Compound & Case & Functional & Remark & Result \\
\hline
Si–N bond cleavage by F⁻ in the silicon nitride cluster model Si(NH2)F2-NH2 in aqueous solution & extra explicit waters: 3, etchant: 1 M, mechanism: associative & ωB97M-V/SMD//B3LYP-D4 & this method missed its lab check & Gibbs energy of the seventh transition state relative to the separated reactants (Si-N breaks, 25 °C) 2.4 kJ/mol; relative Gibbs energy of the post-reaction complex (25 °C, separated reactants as zero) -65.3 kJ mol⁻¹ \\
aqueous cleavage of the Si-N bond of Si(NH2)3-N(SiH3)2 (a cluster model of silicon nitride) by water (helped by NH4⁺) & extra explicit waters: 3, etchant: 1 M, mechanism: associative & ωB97M-V/SMD//B3LYP-D4 & this method missed its lab check & Gibbs energy of the seventh transition state relative to the separated reactants (Si-N breaks, 25 °C) 17.7 kJ/mol; relative Gibbs energy of the post-reaction complex (25 °C, separated reactants as zero) -61.7 kJ mol⁻¹ \\
H3PO4-assisted Si(NHSiH3)F2-NHSiH3 + H2O reaction (aqueous Si–N cleavage, silicon nitride cluster model) & extra explicit waters: 3, etchant: 1 M, mechanism: associative & ωB97M-V/C-PCM//B3LYP-D4 & this method missed its lab check & Gibbs energy of the seventh transition state relative to the separated reactants (H transfer, 25 °C) 31.5 kJ/mol; Gibbs free energy change ΔG from the free reactants to the 7th intermediate (adduct) at 25 °C 7.0 kJ mol⁻¹; Gibbs energy of the eighth transition state relative to the separated reactants (Si-N breaks, 25 °C) 33.4 kJ/mol; relative Gibbs energy of the post-reaction complex (25 °C, separated reactants as zero) -31.4 kJ mol⁻¹ \\